At the ωB97M-V/SMD//B3LYP-D4 with no outer waters level, [BiBr(H2O)7]2+ (solvent: water) (dodecahedral, singlet) shows an IAO net charge q(Bi) of 1.68 e, an intrinsic atomic orbital (IAO) partial charge of the Br ligand of -0.56 e, a mean q_IAO per H₂O ligand of 0.13 e and a max q_IAO(H) of 0.434 e.